Relaxed structures from a DFT study of interstitial Li at the C core of the 30° Shockley partial in SiC (F-43m)

They can include metastable forms and reference structures, such as a clean host or a free molecule. Learned potentials proposed many of the starting structures, and made any amorphous part.

The defect in the dipole's cell (C288LiSi288, net moment 1 μB), relaxed in r2SCAN:
577
Lattice="16.4965 -15.1155 0.7512 15.6266 15.1155 -0.6638 0 0 12.3218" pbc="T T T"
C 9.61 7.234 -0.273
Si 20.342 5.351 -0.167
C 20.323 7.232 -0.172
Si 11.406 7.858 -0.189
Si 22.093 7.872 -0.23
C 11.425 9.751 -0.167
C 16.854 2.199 -0.055
Si 13.27 2.826 -0.091
Si 18.619 2.833 -0.08
C 13.223 4.713 -0.142
C 18.574 4.717 -0.124
Si 15.005 5.339 -0.122
C 14.989 7.227 -0.132
Si 16.769 7.853 -0.128
C 16.776 9.741 -0.102
Si 13.221 10.373 -0.106
Si 18.556 10.367 -0.123
C 18.593 12.255 -0.07
Si 11.606 0.308 0.038
C 13.269 12.264 -0.035
Si 15.069 12.9 -0.015
C 9.863 -0.331 0.121
Si 9.989 -2.245 0.221
Si 20.634 -2.186 0.179
C 22.52 -5.331 0.318
C 8.203 -2.877 0.333
C 24.322 -2.758 0.334
Li 8.007 -0.921 0.272
Si 8.226 -4.748 0.357
Si 24.315 -4.679 0.387
C 6.456 -5.372 0.451
Si 4.748 -2.231 0.546
Si 26.149 -2.172 0.654
C 4.868 -0.339 0.671
Si 3.118 0.31 0.749
C 31.681 -0.321 0.851
Si 29.929 0.319 0.9
C 3.254 2.205 0.917
C 26.303 -0.284 0.956
Si 5.071 2.815 0.976
Si 26.524 2.895 1.136
C 5.104 4.713 1.058
C 26.546 4.767 1.167
Si 6.906 5.322 1.188
Si 8.709 7.876 1.241
C 8.781 2.181 1.338
C 24.752 2.349 1.256
C 10.528 4.713 1.331
Si 22.995 5.392 1.285
C 22.983 7.262 1.292
Si 10.57 2.828 1.388
Si 21.273 2.848 1.4
C 15.904 4.712 1.427
C 21.237 4.732 1.364
Si 12.317 5.341 1.382
Si 17.678 5.341 1.416
C 12.306 7.23 1.365
C 17.658 7.224 1.408
Si 14.095 7.855 1.406
Si 19.432 7.85 1.38
C 14.108 9.745 1.433
C 19.427 9.73 1.404
Si 15.895 10.373 1.449
C 23.088 -0.308 1.49
Si 19.601 0.322 1.55
C 14.179 2.197 1.471
C 19.517 2.207 1.464
Si 15.952 2.827 1.472
C 15.939 12.263 1.51
Si 17.729 12.898 1.498
C 12.507 -0.322 1.604
C 17.846 -0.316 1.581
Si 14.272 0.312 1.573
Si 24.727 0.53 1.591
C 14.402 -12.901 1.694
Si 16.187 -12.271 1.675
C 16.232 -10.38 1.733
Si 18.019 -9.754 1.745
C 14.448 -5.346 1.749
Si 16.222 -4.718 1.737
C 16.174 -2.832 1.685
Si 12.607 -2.207 1.699
Si 17.944 -2.201 1.682
Si 9.014 0.359 1.71
Si 12.692 -9.736 1.778
C 12.692 -7.855 1.794
C 18.033 -7.862 1.766
Si 14.467 -7.231 1.764
Si 19.821 -7.237 1.801
C 19.812 -5.345 1.781
Si 10.886 -4.733 1.808
Si 21.599 -4.71 1.829
C 10.848 -2.85 1.771
C 21.557 -2.821 1.763
Si 23.334 -2.157 1.785
C 23.417 -7.883 1.918
Si 9.131 -7.235 1.884
C 9.114 -5.354 1.889
C 25.221 -5.328 1.964
Si 5.569 -4.769 2.019
Si 7.323 -2.323 1.986
C 7.39 -0.471 2.02
Si 27.026 -4.724 2.112
C 5.572 -2.899 2.069
C 27.066 -2.831 2.189
Si 28.884 -2.214 2.264
C 2.211 -0.322 2.274
Si 0.454 0.316 2.323
Si 5.77 0.306 2.287
C 29.029 -0.32 2.417
Si 27.296 0.325 2.505
C 5.97 2.184 2.536
C 27.379 2.225 2.645
Si 25.661 5.388 2.726
Si 7.801 2.768 2.8
Si 23.891 2.95 2.824
C 7.81 4.679 2.773
C 23.877 4.802 2.813
Si 9.606 5.328 2.844
C 9.609 7.234 2.809
C 22.164 2.226 2.94
C 13.221 4.71 2.939
Si 20.343 5.35 2.913
C 14.988 7.225 2.949
C 20.324 7.229 2.909
Si 11.404 7.858 2.892
Si 22.094 7.863 2.854
C 11.421 9.754 2.914
Si 22.224 0.334 3.04
C 11.488 2.186 2.969
C 16.857 2.199 3.023
Si 13.271 2.824 2.992
Si 18.62 2.833 2.999
C 18.575 4.716 2.956
Si 15.004 5.338 2.96
Si 16.769 7.853 2.954
C 16.775 9.741 2.979
Si 13.217 10.374 2.975
Si 18.554 10.367 2.963
C 13.26 12.266 3.047
C 18.586 12.257 3.019
C 15.189 -0.319 3.12
C 20.487 -0.308 3.117
Si 11.622 0.305 3.146
Si 16.945 0.313 3.105
Si 15.059 12.9 3.065
C 17.064 -12.903 3.202
Si 18.861 -12.276 3.216
C 13.511 -2.839 3.237
C 18.856 -2.831 3.247
Si 15.273 -2.204 3.211
Si 13.53 -12.265 3.253
C 13.568 -10.375 3.302
C 18.908 -10.383 3.284
Si 20.704 -9.763 3.34
Si 15.348 -9.749 3.281
C 15.356 -7.86 3.3
Si 11.803 -7.235 3.344
Si 17.137 -7.234 3.301
C 11.786 -5.357 3.332
C 17.122 -5.346 3.286
Si 13.554 -4.723 3.288
Si 18.903 -4.718 3.303
Si 9.96 -2.231 3.323
Si 20.63 -2.192 3.263
C 9.855 -0.348 3.263
C 10.031 -7.86 3.399
C 20.723 -7.864 3.355
Si 22.517 -7.236 3.431
C 22.522 -5.327 3.398
C 24.331 -2.748 3.41
C 6.458 -5.38 3.539
Si 8.23 -4.768 3.467
Si 24.318 -4.675 3.466
C 8.215 -2.881 3.5
Si 4.739 -2.234 3.651
Si 26.178 -2.184 3.731
C 4.861 -0.339 3.789
Si 3.106 0.312 3.842
C 31.659 -0.32 3.929
C 26.417 -0.316 4.047
Si 29.908 0.319 3.987
Si 24.773 0.528 3.956
C 3.247 2.207 4.002
Si 5.059 2.826 4.07
C 5.099 4.72 4.142
Si 26.538 2.901 4.219
C 26.552 4.77 4.245
C 24.781 2.343 4.341
Si 6.902 5.328 4.272
Si 8.707 7.877 4.322
C 8.749 2.125 4.417
C 10.517 4.694 4.411
C 21.235 4.729 4.445
Si 22.994 5.388 4.373
C 12.302 7.223 4.445
C 22.985 7.253 4.375
C 14.188 2.197 4.55
C 19.513 2.207 4.545
Si 10.552 2.797 4.473
Si 21.269 2.847 4.484
C 15.906 4.712 4.507
Si 12.311 5.331 4.463
Si 17.68 5.341 4.497
C 17.658 7.224 4.489
Si 19.432 7.849 4.462
Si 14.091 7.851 4.486
C 14.104 9.741 4.512
C 19.428 9.728 4.486
Si 15.89 10.37 4.529
C 23.196 -0.271 4.596
Si 14.299 0.311 4.646
Si 19.591 0.322 4.638
Si 15.957 2.828 4.552
C 15.927 12.26 4.589
Si 17.71 12.899 4.579
C 12.556 -0.329 4.672
C 17.84 -0.316 4.664
C 14.394 -12.901 4.775
Si 16.181 -12.27 4.755
C 16.229 -10.379 4.812
Si 18.017 -9.751 4.825
C 18.033 -7.859 4.846
Si 14.467 -7.231 4.844
C 14.449 -5.346 4.83
Si 16.222 -4.718 4.817
C 10.872 -2.867 4.835
C 16.175 -2.833 4.766
C 21.574 -2.807 4.843
Si 12.623 -2.215 4.772
Si 17.942 -2.201 4.764
Si 8.927 0.257 4.829
Si 12.695 -9.735 4.858
C 12.694 -7.856 4.874
Si 19.822 -7.234 4.882
C 19.815 -5.34 4.861
Si 10.897 -4.747 4.881
Si 21.604 -4.702 4.909
Si 23.363 -2.139 4.873
C 23.415 -7.879 5
Si 9.142 -7.265 4.958
C 9.139 -5.406 4.958
C 25.218 -5.327 5.045
Si 5.573 -4.769 5.104
Si 7.339 -2.307 5.111
Si 27.023 -4.725 5.198
C 5.575 -2.901 5.157
C 27.059 -2.832 5.282
C 2.174 -0.321 5.345
Si 28.875 -2.208 5.351
Si 0.433 0.318 5.396
Si 5.703 0.29 5.402
C 29.002 -0.313 5.517
Si 27.248 0.338 5.603
C 5.951 2.179 5.616
C 7.336 -0.495 5.678
C 27.376 2.232 5.731
C 7.806 4.674 5.849
Si 25.66 5.378 5.809
Si 7.794 2.758 5.875
Si 23.896 2.904 5.894
C 23.882 4.775 5.889
Si 9.603 5.324 5.923
C 9.607 7.231 5.888
Si 22.094 7.857 5.933
C 11.504 2.185 6.043
C 22.161 2.226 6.016
C 13.225 4.712 6.018
C 18.574 4.715 6.037
Si 15.005 5.339 6.039
Si 20.342 5.347 5.994
C 14.987 7.225 6.029
C 20.323 7.225 5.989
Si 11.403 7.855 5.972
Si 16.767 7.852 6.034
C 11.421 9.749 5.993
Si 18.547 10.364 6.041
Si 22.258 0.344 6.104
C 16.858 2.199 6.105
Si 13.277 2.826 6.068
Si 18.621 2.832 6.081
C 16.77 9.738 6.059
Si 13.216 10.371 6.055
C 18.564 12.249 6.095
C 13.261 12.262 6.125
Si 15.055 12.9 6.146
C 15.191 -0.318 6.207
C 20.502 -0.303 6.182
Si 11.676 0.299 6.197
Si 16.946 0.314 6.19
C 17.055 -12.901 6.282
Si 13.526 -12.265 6.337
Si 18.852 -12.271 6.299
C 13.515 -2.839 6.321
C 18.858 -2.828 6.327
Si 15.275 -2.204 6.294
Si 20.633 -2.186 6.34
C 9.982 -0.368 6.263
C 13.567 -10.375 6.385
C 18.903 -10.38 6.364
Si 20.7 -9.763 6.424
Si 15.347 -9.748 6.363
C 15.356 -7.859 6.382
C 20.721 -7.864 6.438
Si 11.803 -7.239 6.427
Si 17.137 -7.232 6.383
C 11.788 -5.36 6.416
C 17.122 -5.344 6.367
Si 13.555 -4.723 6.371
Si 18.904 -4.716 6.384
Si 9.995 -2.258 6.382
C 10.032 -7.871 6.485
Si 22.515 -7.236 6.513
C 22.519 -5.329 6.479
Si 8.26 -4.829 6.521
Si 24.314 -4.678 6.549
C 8.282 -3.008 6.511
C 24.321 -2.758 6.495
C 6.466 -5.394 6.614
Si 4.703 -2.229 6.719
Si 26.149 -2.172 6.815
C 4.73 -0.336 6.85
Si 3.039 0.319 6.922
C 31.66 -0.32 7.009
C 26.304 -0.284 7.117
Si 29.916 0.32 7.059
C 3.231 2.212 7.084
Si 5.056 2.814 7.151
C 5.097 4.712 7.226
Si 26.524 2.894 7.299
C 26.546 4.765 7.332
C 7.372 -0.512 7.428
C 24.752 2.348 7.418
Si 6.902 5.322 7.351
Si 22.996 5.384 7.446
Si 8.707 7.876 7.402
C 8.788 2.143 7.473
Si 10.569 2.81 7.543
C 10.526 4.703 7.488
C 21.236 4.727 7.525
Si 12.315 5.336 7.541
C 12.304 7.227 7.526
C 22.986 7.249 7.453
Si 19.433 7.851 7.54
C 14.188 2.198 7.631
C 19.517 2.206 7.626
Si 15.957 2.828 7.633
Si 21.273 2.846 7.562
C 15.906 4.713 7.587
Si 17.68 5.341 7.577
C 17.659 7.225 7.568
Si 14.092 7.853 7.566
C 14.103 9.742 7.594
C 19.431 9.731 7.56
Si 15.888 10.37 7.609
C 17.847 -0.316 7.746
C 23.088 -0.308 7.652
Si 9.01 0.262 7.711
Si 14.296 0.312 7.735
Si 19.602 0.322 7.713
C 15.921 12.259 7.67
Si 17.702 12.898 7.658
Si 16.179 -12.268 7.837
C 16.176 -2.832 7.849
Si 17.945 -2.201 7.845
C 12.554 -0.326 7.762
Si 24.728 0.53 7.754
C 14.395 -12.9 7.856
C 16.228 -10.378 7.894
Si 18.015 -9.75 7.907
Si 12.691 -9.737 7.941
C 18.031 -7.86 7.927
Si 14.467 -7.231 7.927
C 14.448 -5.346 7.913
C 19.811 -5.344 7.943
Si 16.222 -4.718 7.9
C 10.877 -2.866 7.922
C 21.557 -2.82 7.925
Si 12.624 -2.211 7.856
Si 23.334 -2.157 7.946
C 12.692 -7.856 7.959
Si 9.144 -7.268 8.046
Si 19.819 -7.236 7.964
C 9.143 -5.414 8.046
Si 10.898 -4.746 7.965
Si 21.598 -4.709 7.991
Si 7.368 -2.319 7.986
C 23.414 -7.882 8.079
C 25.219 -5.328 8.125
Si 5.577 -4.763 8.17
C 5.59 -2.891 8.202
Si 27.025 -4.724 8.274
Si 5.799 0.252 8.324
C 27.064 -2.832 8.351
Si 28.881 -2.214 8.427
C 2.15 -0.324 8.435
Si 0.42 0.319 8.486
C 29.027 -0.321 8.582
Si 27.295 0.325 8.669
C 5.992 2.146 8.677
C 27.377 2.226 8.809
Si 7.817 2.753 8.934
C 7.813 4.671 8.922
Si 25.662 5.387 8.896
Si 23.891 2.949 8.987
C 23.877 4.801 8.977
Si 9.608 5.325 8.999
C 9.609 7.232 8.968
Si 22.095 7.862 9.009
C 11.496 2.189 9.122
C 22.164 2.226 9.103
Si 13.273 2.825 9.148
C 13.224 4.712 9.098
C 18.575 4.716 9.116
Si 15.005 5.339 9.119
Si 20.343 5.349 9.073
C 14.988 7.225 9.109
C 20.324 7.228 9.068
Si 11.404 7.858 9.053
Si 16.768 7.853 9.113
C 16.773 9.739 9.137
C 11.42 9.754 9.075
Si 13.216 10.374 9.137
Si 18.552 10.366 9.116
Si 22.224 0.334 9.203
C 16.857 2.199 9.186
Si 18.62 2.833 9.161
C 13.259 12.265 9.211
C 18.578 12.252 9.163
Si 15.057 12.9 9.23
C 9.879 -0.35 9.302
C 15.188 -0.318 9.292
C 20.487 -0.308 9.28
Si 11.623 0.304 9.265
Si 16.945 0.314 9.272
C 17.051 -12.9 9.365
Si 13.528 -12.265 9.417
Si 18.85 -12.27 9.38
C 18.902 -10.379 9.447
Si 15.347 -9.748 9.445
C 17.122 -5.345 9.449
C 13.512 -2.837 9.405
C 18.855 -2.83 9.41
Si 9.966 -2.232 9.441
Si 15.274 -2.203 9.377
Si 20.63 -2.192 9.426
C 13.567 -10.375 9.466
Si 20.701 -9.764 9.505
C 15.355 -7.859 9.464
C 20.721 -7.865 9.518
Si 11.803 -7.234 9.511
Si 17.136 -7.233 9.464
C 11.786 -5.355 9.501
Si 13.554 -4.721 9.454
Si 18.903 -4.717 9.466
C 8.236 -2.918 9.526
C 10.032 -7.862 9.575
Si 22.516 -7.238 9.593
C 22.522 -5.328 9.559
Si 8.242 -4.782 9.578
Si 24.318 -4.676 9.628
C 24.33 -2.748 9.572
C 6.463 -5.383 9.687
Si 4.727 -2.228 9.772
Si 26.178 -2.184 9.893
C 4.823 -0.341 9.863
Si 3.094 0.311 9.963
C 31.657 -0.321 10.103
Si 24.774 0.529 10.119
C 26.418 -0.317 10.211
Si 29.907 0.319 10.156
C 3.249 2.205 10.153
Si 5.075 2.8 10.215
C 5.105 4.704 10.297
Si 26.538 2.903 10.384
C 26.552 4.772 10.413
Si 6.907 5.317 10.427
C 24.781 2.344 10.504
Si 22.993 5.395 10.535
C 22.983 7.262 10.537
Si 8.708 7.875 10.481
C 8.779 2.164 10.551
Si 10.565 2.814 10.624
Si 21.269 2.849 10.645
C 10.527 4.706 10.569
C 21.235 4.732 10.606
Si 12.316 5.338 10.621
C 12.306 7.228 10.606
C 17.658 7.223 10.649
Si 19.431 7.85 10.619
Si 14.094 7.854 10.646
C 19.426 9.727 10.64
C 14.182 2.197 10.712
C 19.513 2.208 10.707
Si 15.953 2.827 10.713
C 15.905 4.712 10.668
Si 17.679 5.34 10.657
C 14.108 9.744 10.673
Si 15.895 10.372 10.688
C 15.938 12.262 10.75
Si 17.728 12.897 10.734
C 12.513 -0.322 10.836
C 17.838 -0.316 10.829
C 23.197 -0.271 10.758
Si 8.928 0.297 10.765
Si 14.275 0.312 10.811
Si 19.59 0.322 10.802
C 14.394 -12.901 10.938
Si 16.179 -12.27 10.919
C 16.173 -2.832 10.931
Si 12.61 -2.206 10.932
Si 17.941 -2.201 10.927
C 7.326 -0.49 10.924
C 16.229 -10.379 10.976
Si 18.017 -9.751 10.988
Si 12.695 -9.733 11.023
C 12.693 -7.853 11.04
C 18.033 -7.86 11.008
Si 14.467 -7.229 11.008
Si 19.822 -7.234 11.044
C 14.447 -5.345 10.995
C 19.816 -5.34 11.023
Si 10.887 -4.732 11.042
Si 16.221 -4.717 10.981
C 10.853 -2.847 10.992
C 21.574 -2.807 11.005
Si 7.307 -2.313 11.024
Si 23.363 -2.139 11.034
Si 9.134 -7.239 11.125
C 9.12 -5.364 11.123
Si 21.605 -4.703 11.071
C 23.417 -7.886 11.159
C 25.219 -5.328 11.206
Si 5.568 -4.769 11.248
C 5.567 -2.906 11.276
Si 27.024 -4.725 11.359
C 27.06 -2.832 11.444
Si 5.782 0.273 11.434
Si 28.877 -2.208 11.515
C 2.213 -0.323 11.506
Si 0.457 0.316 11.562
C 29.004 -0.314 11.684
Si 27.25 0.338 11.768
C 5.981 2.164 11.765
C 27.378 2.231 11.894
Si 7.81 2.755 12.019
C 7.814 4.672 12.008
Si 25.657 5.39 11.972
Si 23.896 2.909 12.055
C 23.881 4.782 12.051
Si 9.608 5.328 12.081
C 11.49 2.193 12.206
C 22.161 2.228 12.177
C 20.503 -0.302 12.343
Si 22.258 0.345 12.265
C 17.065 -12.903 12.442
C 15.174 -0.318 12.37
Si 16.936 0.313 12.352
Si 13.528 -12.265 12.5
Si 18.863 -12.277 12.454
C 13.569 -10.375 12.547
C 18.908 -10.384 12.525
Si 15.348 -9.748 12.525
C 15.357 -7.86 12.543
Si 17.138 -7.233 12.544
C 17.124 -5.345 12.528
Si 13.549 -4.719 12.533
Si 18.905 -4.717 12.545
C 13.5 -2.833 12.484
C 18.859 -2.829 12.488
Si 15.266 -2.203 12.456
Si 20.706 -9.768 12.579
C 20.723 -7.868 12.596
C 10.025 -7.85 12.65
Si 11.799 -7.229 12.589
C 11.777 -5.347 12.579
Si 22.517 -7.24 12.671
